DFT results

ramsdellite titanium dioxide(100) surface, outermost layer O, subsurface Ti by r2SCAN -> direction-averaged surface stress (tensile positive) 0.7 N/m
Ca<sub>2</sub>ScMoO<sub>6</sub>(010) surface (P2<sub>1</sub>/c), outermost layer O, subsurface O and Ca by r²SCAN+U -> direction-averaged surface stress (tensile positive) -0.5 N/m